Simulation summary

Compound & Symmetry & System & Theory & Remark & Result \\
\hline
bare Ru(0001) & - & reaction HfCp(NMe2)3 → C11H22HfN3* + H* (by C-H scission; HfCp(NMe2)3 = (cyclopentadienyl)tris(dimethylamido)hafnium) at a full inhibitor layer of butylamine (bound by BuNH2 → C4H10N* + ½ H2; 2.5 per nm²), less one molecule per cell,, 1.57 nm² cell & r2SCAN+rVV10 & not checked against measurements; an unconfirmed saddle & TS energy relative to separated reactants -1.26 eV; activation barrier from the adsorbed state 0.72 eV; increase in TS energy caused by the inhibitor, relative to the uninhibited surface, each at its best site 1.79 eV \\
gas-phase reaction NbCl5(NH2Me) → NbCl5 + MeNH2 & - & - & a collision-limit estimate on CCSD(T)//PBE0-D3(BJ) & not checked against measurements & log₁₀ of the upper-bound high-pressure-limit rate coefficient in s⁻¹ at 200 °C 4.5; log₁₀ of the upper-bound high-pressure-limit rate coefficient in s⁻¹ at 300 °C 6.8; log₁₀ of the upper-bound high-pressure-limit rate coefficient in s⁻¹ at 400 °C 8.5 \\
cubic aluminum & Fm-3m, #225 & interstitial N-N pair, 108-atom host supercell & RPBE on rescaled r2SCAN geometries & not checked against measurements; takes r2SCAN's k-mesh correction, which is too large for this functional; the interaction reaches far, so further shells and periodic images may matter & binding energy E_b in the most energetically favorable arrangement identified (positive values indicate attraction) 0.313 eV \\
orthorhombic lutetium monosilicide & Cmcm, #63 & - & RPBE & not checked against measurements & G/A (ballistic) across (111) 0.564 ×10¹⁵ S/m²; ballistic conductance per area, mean over all planes 0.463 ×10¹⁵ S/m² \\
surface-hydroxylated m-HfO2(-111) (2.3 OH_t and 2.3 OH_br per nm²) & - & C atom (in C8H13HfO; bonded to 3 H and Hf, and to Hf of the surface) of the adsorbed product of the step O-H* + Hf(MeCp)2Me(OMe) → O-Hf(MeCp)Me(OMe)* + MeCpH, adsorbate coverage of 0.76 per nm² & PBEsol ΔSCF on r2SCAN+rVV10 geometries & not checked against measurements; the product may have lower forms & core-level C 1s binding-energy shift (relative to C bonded to 3 H and Hf in gaseous Hf(MeCp)2Me(OMe)) 0.12 eV \\
gaseous Ni(vtms)(CO)2 & - & name: dicarbonyl(vinyltrimethylsilane)nickel & binary-encounter-Bethe (BEB) theory on Hartree-Fock orbitals with an ωB97M-V threshold & not checked against measurements; its ionization threshold is unsure; Hartree-Fock's electronic state may differ from DFT's & Maxwellian-averaged ionization rate coefficient at an electron temperature of 2 eV 4.6e-16 m³/s; Maxwellian-averaged ionization rate coefficient at an electron temperature of 3 eV 3.6e-15 m³/s; Maxwellian-averaged ionization rate coefficient at an electron temperature of 5 eV 2.4e-14 m³/s; Maxwellian-averaged ionization rate coefficient at an electron temperature of 10 eV 1.4e-13 m³/s \\
amorphous In-Ga-Zn oxide (In:Ga:Zn = 4:1:1) & - & In atom (neighbours O at 2.05, 2.06, 2.06 and 2.32 Å; H at 2.35 Å; nearest metal Ga at 3.15 Å; 2.35 Å from the defect) at an O vacancy holding one H (charge 0; as H on metal; the missing O was bonded to 3 In and 1 Ga; nearest metals In at 2.1 Å, In at 2.4 Å, Ga at 2.6 Å, In at 3.0 Å and In at 3.0 Å) & HSE06 on r2SCAN geometries & not checked against measurements; a learned potential made the glass; this method's Ga and In couplings were 30 to 70% too small in two measured radicals; the isotropic part lacks core polarization; this form is never the stable one in HSE06 & Fermi contact term for ¹¹⁵In 349 MHz; smallest-magnitude eigenvalue of the In-115 hyperfine matrix 306 MHz; ¹¹⁵In HFCC (intermediate-magnitude principal component) 309 MHz; ¹¹⁵In HFCC (largest-magnitude principal component) 433 MHz \\
hydroxylated monoclinic ZrO2(-111), with 4.5 bridging OH per nm² & - & reaction O-H* + MoO2Cl2 → O-MoO2Cl* + HCl at a full inhibitor layer of butanal (bound by butanal + H* → C4H9O*; 3.0 per nm²), less one molecule per cell,, 1.33 nm² cell, gas at 10 Pa & transition-state theory on rev-vdW-DF2//r2SCAN+rVV10 & not checked against measurements; from a constrained structure, not a true saddle; other bonds change too; the products lie above the transition state; with estimated vibrations & log10(r_net / s⁻¹) per site at 250 °C, competing reactions neglected 4.1; log10(r_net / s⁻¹) per site at 400 °C, competing reactions neglected 4.1; log10(r_net / s⁻¹) per site at 550 °C, competing reactions neglected 3.9 \\
one Zn atom on free-standing monolayer 1T-PtSe2 with one Se vacancy in the upper face & - & - & HSE06+rVV10 on r2SCAN+rVV10 geometries & the same calculation in r2SCAN+rVV10 missed its lab check & E_b at the lowest-energy site, relative to the free atom (positive = bound) 2.01 eV; penetration transition-state energy vs. free atom -0.19 eV; energy of the most strongly bound site measured from the adatom state on the pristine sheet -1.82 eV; transition-state energy for passing through the sheet, relative to an adatom on the pristine sheet 0.00 eV \\
tetragonal B2CIr2La & I4/mmm, #139 & r2SCAN-relaxed structure & PBEsol + Boltzmann transport with a constant relaxation time & the same calculation in r2SCAN missed its lab check on Hall coefficients for a constant mean free path & ordinary R_H (B ∥ a, B → 0, 295 K) 3.47 ×10⁻¹⁰ m³/C; low-field ordinary Hall coefficient R_H at 295 K for B ∥ c 0.955 ×10⁻¹⁰ m³/C; orientationally averaged weak-field ordinary Hall coefficient at 295 K 2.63 ×10⁻¹⁰ m³/C \\
rutile-structured TiO2 with Ti-site Zr substitution (1 in 8 f.u.) & - & epitaxial (101) film fully strained on IrO2, P-1 phase & r2SCAN+rVV10 & not checked against measurements; for one orientation of the dopants & strain energy referenced to the fully relaxed, stress-free cell 26.3 meV per formula unit; mean biaxial stress (negative if compressive) -6.7 GPa; imposed in-plane lattice strain via the basal cell edge (+ = tensile) -3.28 %; in-plane epitaxial strain applied through c (positive for tension) 5.63 % \\
a regular Si-Si bond near the interface of nitrided SiO2 on Si(001) & - & 1.2 Å into the Si from interface 1, total charge 0, reaction: Si-Si + H2 → Si-H + H-Si & RPBE & one path at one site in one model; not checked against measurements & E_TS − E_IS 2.14 eV; activation energy of the reverse reaction 1.04 eV; ΔE = E_final − E_initial 1.11 eV \\